PBEsol gives the (101) Fe5AlSi4 surface (space group P4/mmm) (10.8 Å thick) a work function of 4.5 eV.

r²SCAN+SOC predicts that a neutral Y vacancy in Mg3Y3RhCuZn (space group P3) (27-atom cell, from the pure elements) (remark: doubtful: it includes the strain energy of another functional's geometry) has a defect formation energy of 2.9 eV.

PET-MAD-S 1.6 (machine-learned potential) predicts that Ca replacing Sr in Sr2MgGa3Al4 (space group C222) (1 of 6 replaced) has a substitution energy of 0.2 eV.

PBEsol gives the (110) FeCo2Al3 surface (space group P4/mmm) (8.0 Å thick) a theoretical band gap of 0.0 eV.

HSE06 gives Lu replacing Y (site 2 of 2) in CaY2ZrO6 (space group R3) (1 of 8 replaced) a theoretical widest gap near the Fermi level of 6.227 eV and a theoretical gap between filled and empty levels of 6.227 eV.

PBEsol predicts that YMnGe (space group P4/nmm) has a lowest optical phonon at the zone centre (negative if imaginary) of 111.9 cm⁻¹.

optB88-vdW gives Y3Cu2 (space group Cmmm) (remark: doubtful: it includes the strain energy of another functional's geometry) an energy of formation of -0.2 eV/atom.

TASK gives the neutral H interstitial in InGa3P3As (space group Amm2) (32-atom host supercell) a theoretical widest gap near the Fermi level of 1.593 eV and a theoretical gap between filled and empty levels of 0.000 eV.

optB86b-vdW gives a neutral vacancy on the Si sublattice (site 4 of 5) in HfCo2NiSi5 (space group P3m1) (36-atom supercell, elemental reference states) (remark: doubtful: it includes the strain energy of another functional's geometry) a defect formation energy of 2.5 eV.

r2SCAN gives Al replacing Sn (4-fold site) in BaIr2Sn2 (space group Cmme) (1 of 12 replaced) a lattice constant a of 6.450 Å, a lattice constant b of 6.443 Å, a lattice constant c of 11.07 Å, a mean distance from the doped site to its 4 nearest neighbours of 2.589 Å and a change in volume per atom of -1.105 %.

HISS gives Ba4Mg3Ag (space group P4/mmm) a theoretical band gap of 0.0 eV.

PET-OMat-S+D3(BJ) (machine-learned potential) gives Ca2MgSe3 (space group Immm) a volume of 24 Å³/atom.